| Crystal | Functional | Vertical distance across the interface [Å] |
|---|---|---|
| film of Cu (001) on LaOBr (001) | r2SCAN+rVV10 | 2.68 |
| film of Ir (111) on anatase-type TiO$_{2}$ (101) | r2SCAN+rVV10 | 2.03 |
| film of Sr (001) on SrMoO$_{4}$ (001) | r2SCAN+rVV10 | 1.68 |
| film of Pt (111) on HfSiO$_{4}$ (100) | r2SCAN+rVV10 | 2.01 |
| film of Ta (110) on HfSiO$_{4}$ (100) | r2SCAN+rVV10 | 1.82 |
| film of Ni (111) on BaSO$_{4}$ (100) | r2SCAN+rVV10 | 1.97 |
| film of In (101) on CaF$_{2}$ (111) | r2SCAN+rVV10 | 2.88 |
| Ni(001) on SnO2(110) (rutile structure) | r2SCAN+rVV10 | 1.50 |
| Cu(111) on YF3(111) (β-YF3 structure) | r2SCAN+rVV10 | 1.99 |
| film of Rh (001) on Sc$_{2}$Si$_{2}$O$_{7}$ (110) | r2SCAN+rVV10 | 1.85 |
| film of Mg (0001) on CeO$_{2}$ (111) | r2SCAN+rVV10 | 1.21 |
| Rh(111) on CaWO4(001) (scheelite structure) | r2SCAN+rVV10 | 1.97 |
| Ni(111) on GaN(10−10) (wurtzite structure) | r2SCAN+rVV10 | 1.92 |
| Ni(111) on Ca-ended CaSnO3(010) (orthorhombic perovskite structure) | r2SCAN+rVV10 | 2.19 |
| film of TiAl (101) on SnO$_{2}$ (110) | r2SCAN+rVV10 | 1.06 |
| film of Bi (0001) on rutile-type TiO$_{2}$ (101) | r2SCAN+rVV10 | 2.56 |